| crystal | space group | theory | conduction-band effective mass [m0] |
|---|---|---|---|
| RhGaSe3 | P21/m | TASK | 0.84 |